We ran r²SCAN+rVV10 on Ba4Ge2Te5Se3 (P1) and found that its Pugh's ratio B/G is 2.11, its v_l is 2.96 km/s, its transverse speed of sound is 1.60 km/s, its average speed of sound is 1.78 km/s, its Debye temperature T_D is 163 K and its glass limit of κ_lat is 0.32 W/(m K).